Calculated properties

r2SCAN on HSE06 geometries run on 3C-SiC (F-43m), B on Si's site next to B on Si's site, 3C polytype, charge -1, spin 1/2, about Cs symmetry, nucleus: Si with 4 C at 1.87 to 1.90 Å, 1.87 Å from the atom with the most spin, mean of 2 alike (remark: the isotropic part lacks core polarization) finished: isotropic ²⁹Si hyperfine coupling a = 27.4 MHz, axial ²⁹Si hyperfine coupling b (A∥ = a + 2b) = 0.88 MHz